Simulation summary

compound & system & functional & remark & O 1s binding energy shift without final-state effects, relative to the O average in the defect-free film [eV] & initial-state O 1s core-level binding energy shift relative to the same atom in the defect-free structure [eV] \\
\hline
low-density amorphous InGaZnO$_{4}$ (5.53 g/cm³) & O atom (bonded to 2 In and 1 Zn; 3.32 Å from the defect) at an O vacancy holding one H (charge -1; as H on metal; the missing O was bonded to 4 In; nearest metals In at 1.9 Å, In at 2.0 Å, In at 2.5 Å, In at 2.7 Å and Ga at 3.6 Å) & r²SCAN & not checked against measurements; a learned potential made the glass; metals trap two of the electrons, and in HSE06 such forms are almost never as stable as charge +1; includes a lasting rearrangement of the glass; without the cell's charged background, about 0.2 eV higher per unit of positive charge; with the core hole its sign may differ & -0.46 & -0.21 \\